DFT results

formula  space group  case  method  remark  result
CH3C(CH3)OH* → CH3C(CH3)O* + H* on Ni(111)  -  -  rev-vdW-DF2  this method missed its lab check  forward activation barrier from the adsorbed reactant 0.66 eV
c-Si  -  Ta at an interstitial site (Ta_i), spin-polarized, total moment 1 μB at charge state 0 and 0 μB at charge state -1  HSE06  such values missed their lab check  PL FWHM (0 K, hole capture, initial charge -1) 0.11 eV
single Cd atom on freestanding monolayer h-BN with a divacancy  -  -  rev-vdW-DF2 on r2SCAN+rVV10 geometries  the same calculation in r2SCAN+rVV10 missed its lab check  depth of the deepest binding site below the free-atom energy (positive if bound) 3.30 eV; ΔE_TS for atom permeation, referenced to the gas-phase atom -3.25 eV; energy relative to an adatom on the pristine sheet at its deepest site -3.16 eV; energy at the through-sheet saddle point with respect to an adatom on the defect-free sheet -3.12 eV
SiH2Cl adsorbed on the CH3CH(CH3)O-precovered, Si-terminated C54-TiSi2(111) surface (4.4 CH3CH(CH3)O/nm²)  -  simulation cell of 1.36 nm² in the surface plane  optB88-vdW//rev-vdW-DF2  the same calculation in rev-vdW-DF2 missed its lab check on clean surfaces; the surface itself rearranges; the layer has a lower arrangement that the search missed; the search may have missed a lower arrangement of the layer  energy of formation from SiH4(g), HCl(g) and H2(g) -0.14 eV; change in adsorbate binding energy from the clean surface (positive = weakened, negative = strengthened) 1.20 eV
reaction COH* → OH* + C* on Mo/Si-terminated tetragonal MoSi2(110)  -  -  harmonic transition-state theory on RPBE//rev-vdW-DF2  -  log10 of the rate constant of the forward reaction in s⁻¹ at 200 °C 2.0; log10 of the rate constant of the forward reaction in s⁻¹ at 300 °C 3.8; log10 of the rate constant of the forward reaction in s⁻¹ at 400 °C 5.2; log10 of the reverse reaction rate per site in s⁻¹ at unit coverages and 300 °C -0.3
the reaction CuO(Me-amd)* → Cu(Me-amd)* + O* on Cu(111)  -  Me-amd: N,N'-dimethylacetamidinate  r2SCAN+rVV10//rev-vdW-DF2  this method puts whole depositions too far uphill  ΔE_r (each adsorbed species calculated separately) 0.59 eV
the reaction Ru(cyclo[C(CH(CH3)2)CHCHC(CH2)CHCH])(chd)* → Ru(chd)* + cyclo[C(CH(CH3)2)CHCHC(CH2)CHCH]* on Ru(0001)  -  chd: 1,3-cyclohexadiene  harmonic transition-state theory on optB88-vdW//rev-vdW-DF2  the same calculation in rev-vdW-DF2 missed its lab check on barriers  log10 of the rate constant of the forward reaction in s⁻¹ at 200 °C 5.6; log10 of the rate constant of the forward reaction in s⁻¹ at 300 °C 6.9; log10 of the rate constant of the forward reaction in s⁻¹ at 400 °C 7.8; log10 of the reverse reaction rate per site in s⁻¹ at unit coverages and 300 °C 2.6
Cu2O  Pn-3m  As on O's site  r2SCAN with HSE06 band edges  a further charge may be stable; this method missed its lab check  highest stable defect charge state 0.00 e; q_min (lowest stable charge state) -1 e
zinc-blende-type GaN alloyed with In at a cation fraction of 8.33%  -  fully relaxed, single Ga44In4N48 SQS  PBEsol  not checked against measurements  cell length a 4.538 angstrom
amorphous In-Ga-Zn-O (In:Ga:Zn = 1:3:2)  -  Ga atom (bonded to 4 O at 1.83 to 1.86 Å) (the lower in coupling of 2 such), pristine, quenched model 2  r2SCAN  such values missed their lab check; a learned potential made the glass  ⁷¹Ga QCC (C_Q) -6.7 MHz; η_Q 0.25
attack by H3PO4(aq) on the SiON model cluster Si(NHSiH3)(OSiH3)(OH)-OSiH3 with rupture of the Si–O bond  -  3 additional explicit water molecules, 1 M etchant, associative mechanism  ωB97M-V/C-PCM//B3LYP-D4  this method missed its lab check  G_rel of the reactant complex (RC) at 25 °C, with the infinitely separated reactants set to zero 34.7 kJ/mol; ΔG(INT1, adduct) at 25 °C relative to separated reactants 2.8 kJ/mol; ΔG(separated reactants → adduct Int2) at 25 °C 61.9 kJ/mol; TS3 free energy vs. free reactants (Si-O bond rupture, 25 °C) 68.7 kJ/mol; ΔG(separated reactants → product complex) at 25 °C 28.6 kJ/mol
the reaction N2* → 2 N* on Co/Si-terminated CoSi2(110)  -  -  rev-vdW-DF2  not checked against measurements  ΔE_r (each adsorbed species calculated separately) -0.05 eV
CHCHCHCHCHO* → CHCHCHCHCO* + H* on Co(0001)  -  -  optB88-vdW//rev-vdW-DF2  not checked against measurements  ΔE_r (each adsorbed species calculated separately) -0.18 eV
amorphous In-Ga-Zn-O (In:Ga:Zn = 1:1:4)  -  84 O atoms, pristine, quenched model 4  r2SCAN  not checked against measurements; a learned potential made the glass  initial-state O 1s core-electron binding energy (CEBE) relative to the mean of all O atoms, averaged across the 3 with bonds to 2 Ga and 2 Zn 0.85 eV; initial-state O 1s core-electron binding energy (CEBE) relative to the mean of all O atoms, averaged across the 9 with bonds to 1 Ga and 2 Zn -0.37 eV; initial-state O 1s core-electron binding energy (CEBE) relative to the mean of all O atoms, averaged across the 10 with bonds to 1 Ga and 3 Zn 0.42 eV; initial-state O 1s core-level shift (CLS) averaged over the 5 sites bonded to 2 In, 1 Ga and 1 Zn and referenced to the mean binding energy of all O sites 0.20 eV; initial-state O 1s core-electron binding energy (CEBE) relative to the mean of all O atoms, averaged across the 4 with bonds to 2 In and 2 Zn -0.06 eV; initial-state O 1s core-electron binding energy (CEBE) relative to the mean of all O atoms, averaged across the 4 with bonds to 3 In and 1 Zn 0.00 eV
aqueous-phase scission of the indium–oxygen bond in In(OH)2(H2O)-OIn(OH)2(H2O) (a molecular model for In2O3) by H3PO4  -  with 3 extra explicit water molecules and 1 M etchant, route where the new group first attaches to the metal  PBE0-D3(BJ)/SMD//B3LYP-D4  this method missed its lab check; includes the metal's uptake of water; the metal may hold too few waters; forms with a further bridge, which can be much lower, were left out  fourth transition-state free energy with respect to infinitely separated reactants (indium–oxygen bond cleavage, 25 °C) -67.6 kJ/mol; ΔG(separated reactants → product complex) at 25 °C -73.1 kJ/mol
tetragonal rutile SnO2  -  Fe on the Sn site (FeSn), charge -1, spin 5/2, about D2h symmetry, nucleus: Sn with 6 O at 2.04 to 2.09 Å, 3.16 Å from the atom with the most spin, mean of 2 alike  HSE06  -  site spin magnetisation (Voronoi-cell integration) 0.004 electrons; l = 0 projected spin population in the atom's PAW sphere 0.001 electrons; p-orbital spin population in the atom's PAW sphere 0.002 electrons; N_d↑ − N_d↓ in the atom's PAW sphere 0.001 electrons; f component of the site's PAW-sphere spin magnetisation 0.001 electrons